formula; symmetry; system; theory; remark; result; lab value
tetragonal Cu1 Mg1 Y2; P4/mmm; -; r2SCAN meta-GGA; doubtful; 300 K lattice-scattering resistivity in the basal plane 31.93 μΩ cm; -
A15 Mo3Ge; Pm-3n; -; r2SCAN meta-GGA; -; formation enthalpy -0.16 eV/atom; formation enthalpy = -21 kJ/mol
tetragonal Cr1 H2 Ti2; I4/mmm; -; DFT-LDA; -; formation enthalpy -0.36 eV/atom; -
monoclinic Ag1 Br5 Pb2; C2/c; -; r²SCAN+rVV10+SOC; -; calculated band gap Eg 1.74 eV; -
CsCuC2; P4/mmm; -; HSE06 hybrid DFT; -; mean atomic volume 29.0 Å³ per atom; -
monoclinic Br2 Co1 F2 Ni1; Pm; -; HISS; -; calculated band gap Eg 4.25 eV; -
orthorhombic Cd1 Mg2 Pt3 Zn2; Immm; -; r2SCAN meta-GGA; -; mean atomic volume 15.6 Å³ per atom; -
1T-TiS2; -; +1.2% shear strain between [1-100] and [11-20]; DFT-LDA; -; "average DOS within approximately ±0.2 eV of the Fermi level 0.186 states/eV per atom; average vF 2.854 10⁵ m/s; strain energy Es 0.477 meV atom⁻¹; τ 0.752 GPa"; -
HgZn4SSe4; R3m; +1% biaxial strain in the (10-10) plane, other dimensions held; r2SCAN meta-GGA; -; "strain energy Es 2.155 meV atom⁻¹; mean in-plane stress (negative in compression) 1.446 GPa"; -
rhombohedral O3 Pb1 Zr1; R-3c; -; evGW@r²SCAN; -; calculated band gap Eg 3.61 eV; -
cubic C1 Mg1 Y3; Pm-3m; -; DFT-LDA; -; "average DOS within approximately ±0.2 eV of the Fermi level 1.349 states/eV per atom; G_VRH 42.75 GPa; E_Hill 107.5 GPa; C11 126.1 GPa; C12 47.47 GPa; C44 45.21 GPa"; -
TaNbO2Br4I2; Cm; +1.6% uniaxial strain along [001]; SevenNet-0+D3(BJ) (machine-learned potential); -; mean atomic volume 27.5 Å³ per atom; -
rhombohedral O6 Sc1 Y3; R-3; -2% uniaxial strain along [11-20]; DFT (PBEsol); -; "frequency of the lowest Γ-point optical mode (negative values denote imaginary frequencies) 104.7 cm-1; direction-averaged optical dielectric constant 4.197; polarization-averaged long-wavelength refractive index 2.049"; -
cubic H4 K1 Rb3; Pm-3m; -; r2SCAN meta-GGA; -; εs 8.2; -
LuHfZr2; Cmmm; -; DFT (PBEsol); -; electron-phonon resistivity at 300 K 47.0 μΩ cm; -
Cu5Ga; Cmmm; -; SevenNet-0 (machine-learned potential); -; formation enthalpy -0.05 eV/atom; -
orthorhombic Si3 Sn1; Imm2; +0.8% uniaxial strain along [001]; r²SCAN+rVV10; -; "strain energy Es 0.637 meV atom⁻¹; applied uniaxial stress (σ > 0 for tension) 1.099 GPa"; -
orthorhombic Cl4 Ge1 Si1; Pmn21; +2% biaxial strain in the (100) plane; r²SCAN+D3(BJ); -; mean atomic volume 29.5 Å³ per atom; -
trigonal Al2 Ga2 N3 P1; P3m1; +0.8% uniaxial strain along [1-100]; r2SCAN meta-GGA; -; "average DOS within approximately ±0.2 eV of the Fermi level 0.038 states/eV per atom; strain energy Es 0.598 meV atom⁻¹; applied uniaxial stress (σ > 0 for tension) 1.877 GPa"; -
monoclinic In1 S6 Sc3 Tl2; C2/m; -; HSE06 hybrid DFT; -; "calculated smallest direct gap 1.908 eV; directional harmonic mean hole mass ⟨1/mh*⟩⁻¹ 0.308 m0"; -
FeGe2; I4/mcm; -; r2SCAN meta-GGA; -; "length of lattice vector a 5.926 angstrom; c lattice constant 4.909 angstrom; theoretical density 7.748 g/cm³; average nearest-neighbor distance 2.522 angstrom; minimum first-shell distance around Ge 2.556 angstrom; maximum distance from Ge to its first-shell neighbors 3.171 angstrom"; a = 5.911, c = 4.951 Å (CuAl2 type), density = 7.7 g/cm³ (tetragonal)
K3Br2Cl; Cmcm; -; DD-r²SCANH; -; calculated smallest direct gap 7.859 eV; -
NbPt3Zn2; P4/mmm; -; r²SCAN+SOC; -; mean atomic volume 14.8 Å³ per atom; -
trigonal Al2 As1 Ga1 P2; P3m1; +2% uniaxial strain along [11-20]; PBEsol+D3(BJ); -; mean atomic volume 21.0 Å³ per atom; -
orthorhombic Cu1 Ga1 La2; Pmm2; -; DFT (PBEsol); -; electron-phonon resistivity at 300 K 87.3 μΩ cm; -
tetragonal Cu1 Hf1 Ta1; P4/nmm; -; HSE12; -; frequency of the lowest Γ-point optical mode (negative values denote imaginary frequencies) 72.00 cm-1; -
tetragonal Mn3 Nb2 V1; P4/mmm; -; GAM; -; mean atomic volume 13.5 Å³ per atom; -
rhombohedral Li1 Se3 Ta1; R3c; -; r²SCAN+D3(BJ)-ATM; -; formation enthalpy -0.93 eV/atom; -
MnSnAl; P42/mmc; -; SevenNet-l3i5 (machine-learned potential); -; formation enthalpy -0.09 eV/atom; -
orthorhombic Al4 Cu2 Ni1 Pt1; Pmmm; -; WC; doubtful: it includes the strain energy of another functional's geometry; formation enthalpy -0.52 eV/atom; -
orthorhombic Al2 Ge1 O5; Cmcm; -; HLE17; -; calculated smallest direct gap 4.609 eV; -
trigonal Ta4 Ti3 W2; P-3m1; on the lattice of Ta4W2Mo3; MS0; -; average DOS within approximately ±0.2 eV of the Fermi level 1.362 states/eV per atom; -